DFT results

Na2TeO3 in Pma2, (100) surface, 21.2 Å film | DFT-r2SCAN | surface formation energy: 0.4 J m-2
Ta2O5 in Cmmm, (010) surface, 13.1 Å film | MACE-MPA-0+D3(BJ) (machine-learned potential) | surface formation energy: 0.9 J m-2
hexagonal VWN2(11-20) slab in P-6m2, No. 187, 8.5 Å thick film | DFT-PBE | surface formation energy: 2.5 J m-2
tetragonal GaAl2SbAs2(100) slab in I-4m2, No. 119, 8.4 Å thick film | PBE+D3 (remark: doubtful: it includes the strain energy of another functional's geometry) | surface formation energy: 0.7 J m-2
rhombohedral boron subphosphide(0001) slab in R-3m, No. 166, 7.9 Å thick film | PET-OMat-S (machine-learned potential) | surface formation energy: 3.1 J m-2
trigonal Cr3TaCN3(11-20) slab in P3m1, No. 156, 5.5 Å thick film | DFT-r2SCAN (remark: doubtful) | surface formation energy: 2.4 J m-2
tetragonal WGeSi(110) slab in I4mm, No. 107, 4.6 Å thick film | PET-MAD-S 1.6 (machine-learned potential) | surface formation energy: 1.9 J m-2
InGaAl2N4 in P3m1, (11-20) surface, 4.8 Å film | DFT-PBEsol | surface formation energy: 1.9 J m-2
monoclinic In5GaAs6(010) slab in Cm, No. 8, 13.0 Å thick film | DFT-PBE | surface formation energy: 0.5 J m-2
orthorhombic rubidium lead iodide(010) slab in Pnma, No. 62, 4.7 Å thick film | PET-OMat-S (machine-learned potential) | surface formation energy: 0.1 J m-2
hexagonal TaPbSe2(11-20) slab in P-6m2, No. 187, 6.8 Å thick film | DFT-PBE (remark: doubtful: it includes the strain energy of another functional's geometry) | surface formation energy: 0.8 J m-2
wurtzite mercury telluride(10-10) slab, 16.0 Å thick film | DFT (LDA) (remark: doubtful: it includes the strain energy of another functional's geometry) | surface formation energy: 0.2 J m-2
orthorhombic PdNiGe(100) slab in Pmn2_1, No. 31, 7.8 Å thick film | DFT-PBEsol | surface formation energy: 1.5 J m-2
ε-Ag3Sn in Pmmn, (100) surface, 4.8 Å film | DFT-PBEsol | surface formation energy: 0.8 J m-2
O3-LCO(11-20) slab, 8.4 Å thick film | LAK (remark: doubtful: it includes the strain energy of another functional's geometry) | surface formation energy: 2.6 J m-2
ScTiCN in R3m, (11-20) surface, 9.4 Å film | DFT-PBE | surface formation energy: 2.6 J m-2
Ni2GaAs in Pmn21, (100) surface, 3.5 Å film | PET-OMat-S (machine-learned potential) | surface formation energy: 0.9 J m-2
trigonal GaAl2P3(11-20) slab in P3m1, No. 156, 7.7 Å thick film | DFT-PBEsol (remark: doubtful: it includes the strain energy of another functional's geometry) | surface formation energy: 1.0 J m-2
MnP-type PdSi in Pnma, (010) surface, 5.2 Å film | DFT (LDA) | surface formation energy: 1.8 J m-2
A-type yttria(0001) slab in P-3m1, No. 164, 17.4 Å thick film | DFT (LDA) (remark: doubtful: it includes the strain energy of another functional's geometry) | surface formation energy: 1.1 J m-2 [measured: Y2O3 (cubic, Ia-3): mean surface energy 1.66 J/m² (surface enthalpy)]
monoclinic Ti2CN(010) slab in C2/m, No. 12, 6.0 Å thick film | DFT-r2SCAN | surface formation energy: 3.4 J m-2
tetragonal MoGeSi(110) slab in I4mm, No. 107, 9.2 Å thick film | PBE+D2 (remark: doubtful: it includes the strain energy of another functional's geometry) | surface formation energy: 2.5 J m-2
La2YLuO6 in Cm, (010) surface, 7.6 Å film | MACE-MPA-0 (machine-learned potential) | surface formation energy: 1.0 J m-2
trigonal Nb2CoCuSn2(11-20) slab in P3m1, No. 156, 4.3 Å thick film | PET-OMat-S (machine-learned potential) | surface formation energy: 1.2 J m-2
orthorhombic molybdenum tetraboride(110) slab in Immm, No. 71, 5.1 Å thick film | DFT-PBE | surface formation energy: 2.0 J m-2
cubic indium phosphide(110) slab in F-43m, No. 216, 22.8 Å thick film | AM05 (remark: doubtful: it includes the strain energy of another functional's geometry) | surface formation energy: 0.6 J m-2 [measured: surface energy 0.86 J/m² (single crystal, (110) face, indentation bend fracture)]
zinc-blende ZnSe in F-43m, (110) surface, 12.0 Å film | BLYP+D3(BJ) | surface formation energy: 0.8 J m-2 [measured: surface energy 0.6 J/m² ((110) face, fracture energy, fracture experiments)]
CrTaO4 in I41md, (110) surface, 4.7 Å film | PET-OMat-S (machine-learned potential) | surface formation energy: 1.1 J m-2
orthorhombic ordered AlP0.2As0.8(100) slab in Imm2, No. 44, 8.0 Å thick film | RPBE (remark: doubtful: it includes the strain energy of another functional's geometry) | surface formation energy: 0.7 J m-2
monoclinic copper diphosphide(001) slab in P2_1/c, No. 14, 10.5 Å thick film | DFT-PBE | surface formation energy: 1.1 J m-2
rhombohedral indium(III) oxide(0001) slab, 12.1 Å thick film | DFT-PBEsol | surface formation energy: 1.2 J m-2
MoAs2 in I4/mmm, (100) surface, 8.4 Å film | DFT (LDA) (remark: doubtful: it includes the strain energy of another functional's geometry) | surface formation energy: 1.2 J m-2